DFT results

[r2SCAN+SOC] CsCl-type RuV: average DOS within approximately ±0.2 eV of the Fermi level = 1.556 states/eV per atom, mean Fermi speed = 3.159 10⁵ m/s
[HSE06] CrAg₂O₂, (101̄0)-cut slab, film thickness ~10 Å: average DOS within approximately ±0.2 eV of the Fermi level = 0.122 states/eV per atom, electron spin polarization in an energy window around E_F = 56.50 %, maximum atom-resolved spin moment = 2.564 μ_B
[r2SCAN+rVV10] tetragonal ScY₂Mg [P4/mmm], (110) surface plane, film thickness 12.4 Å: average DOS within approximately ±0.2 eV of the Fermi level = 1.560 states/eV per atom
[HSE06] tetragonal Ag₄PdCa₅ [P4/mmm]: average DOS within approximately ±0.2 eV of the Fermi level = 0.524 states/eV per atom
[HISS] orthorhombic RhTaP [Pnma], (001) surface plane, film thickness 7.1 Å: average DOS within approximately ±0.2 eV of the Fermi level = 0.376 states/eV per atom
[SCAN+rVV10] cubic RhFe₂Ti [F4̄3m], (110) surface plane, film thickness 4.2 Å (remark: doubtful): average DOS within approximately ±0.2 eV of the Fermi level = 0.809 states/eV per atom, electron spin polarization in an energy window around E_F = -50.42 %, maximum atom-resolved spin moment = 3.041 μ_B
[r2SCAN+SOC] Nb3Si2 [P4/mbm], (100) surface, 10.1 Å film: average DOS within approximately ±0.2 eV of the Fermi level = 0.639 states/eV per atom
[r²SCAN] SrMg2Pt [R3m]: average DOS within approximately ±0.2 eV of the Fermi level = 0.533 states/eV per atom, mean Fermi speed = 6.020 10⁵ m/s
[PBEsol] CuIn2Sn2 [C2/c], (010) surface, 11.5 Å film (remark: doubtful): average DOS within approximately ±0.2 eV of the Fermi level = 0.341 states/eV per atom
[N12] tetragonal GaCoFe₄ [P4/mmm], (101) surface plane, film thickness 10.8 Å: average DOS within approximately ±0.2 eV of the Fermi level = 0.812 states/eV per atom, electron spin polarization in an energy window around E_F = -53.38 %, maximum atom-resolved spin moment = 2.783 μ_B
[r2SCAN+rVV10] MoCoGe [Pnma], (001) surface, 10.4 Å film: average DOS within approximately ±0.2 eV of the Fermi level = 0.851 states/eV per atom
[vdW-DF-cx] MgScIr2Ga2, (11-20) film, about 9 Å thick (remark: doubtful): average DOS within approximately ±0.2 eV of the Fermi level = 0.438 states/eV per atom